Calculated properties

HSE06+D3(BJ) gives InGa5Se5S in Cm an enthalpy of formation of -0.68 eV atom⁻¹.

LDA gives monoclinic SrMg4SO4 in C2/m (remark: doubtful: it includes the strain energy of another functional's geometry) an enthalpy of formation of -2.62 eV atom⁻¹.

TM predicts that tetragonal MgYNO in P4/mmm has an enthalpy of formation of -2.17 eV atom⁻¹.

LDA gives RbCdP in P4/nmm an enthalpy of formation of -0.38 eV atom⁻¹.

SCAN gives monoclinic tungsten aluminum oxide WAlO4 in C2/m (remark: doubtful: it includes the strain energy of another functional's geometry) an enthalpy of formation of -2.74 eV atom⁻¹.

PBEsol gives InAlPAs in Cc an enthalpy of formation of -0.35 eV atom⁻¹.

HSE06 predicts that HfSi in Cmcm (remark: doubtful: it includes the strain energy of another functional's geometry) has an enthalpy of formation of -0.89 eV atom⁻¹. Measurements on HfSi (Pnma) find a formation enthalpy of -142 kJ/mol (298 K).

AM05 gives orthorhombic ordered Mg1.5Zn0.5Cu in Cmmm (remark: doubtful: it includes the strain energy of another functional's geometry) an enthalpy of formation of -0.05 eV atom⁻¹.

PBEsol predicts that tetragonal rubidium silver fluoride Rb2AgF5 in P4/mmm has an enthalpy of formation of -1.96 eV atom⁻¹.

SevenNet-0 (machine-learned potential) predicts that RhPt2Cu in Pmmm has an enthalpy of formation of -0.07 eV atom⁻¹.

PET-OMat-S (machine-learned potential) predicts that trigonal Ti-Zn-Ga compound Ti3Zn2Ga in P-3m1 has an enthalpy of formation of -0.28 eV atom⁻¹.

r2SCAN+D3(BJ)-ATM+SOC gives tetragonal Pt-Pd compound Pt8Pd in I4/mmm an enthalpy of formation of -0.01 eV atom⁻¹.